Computed values

TM run on Cu₂VNbGe₄ (space group P4mm), neutral vacant Cu site (Va_Cu), 32-atom cell, chemical potentials of the pure elements (remark: doubtful: it includes the strain energy of another functional's geometry) finished: defect formation energy = 0.97 eV
HSE06 run on PdTe (palladium monotelluride) (space group R3m), neutral vacant Pd site (Va_Pd), 30-atom supercell, Te-rich conditions (remark: doubtful: it includes the strain energy of another functional's geometry) finished: defect formation energy = 0.36 eV
HSE06 run on V14WMo (space group Cmmm), neutral W-on-V antisite (site 2 of 6), 32-atom cell, from the pure elements (remark: doubtful: it includes the strain energy of another functional's geometry) finished: defect formation energy = -0.10 eV
r²SCAN run on AlZn (space group P4/nmm), neutral Zn on the Al site (Zn_Al), 32-atom supercell, Zn-rich conditions finished: defect formation energy = 0.17 eV
PBEsol+D3(BJ) run on ordered Mg₀.₂₅Zn₀.₇₅O (space group P2₁/m), neutral vacant Zn site (Va_Zn) (site 1 of 3), 32-atom cell, chemical potentials of the pure elements (remark: doubtful: it includes the strain energy of another functional's geometry) finished: defect formation energy = 4.69 eV
HSE06 run on CoTeI, neutral Te on the I site (Te_I) in a sheet, 36-atom cell, chemical potentials of the pure elements (remark: doubtful: it includes the strain energy of another functional's geometry) finished: defect formation energy = 0.00 eV
SevenNet-0 (machine-learned potential) run on MoTa₂Zr₂C₅ (space group C2/m), neutral vacant C site (Va_C) (next to 3 Mo and 3 Zr), 30-atom cell, chemical potentials of the pure elements finished: defect formation energy = -0.05 eV
OFR2 run on Mo₂Zr₂C₃ (space group R3m), neutral vacant Mo site (Va_Mo) (3-fold site), 28-atom cell, chemical potentials of the pure elements (remark: doubtful: it includes the strain energy of another functional's geometry) finished: defect formation energy = 2.51 eV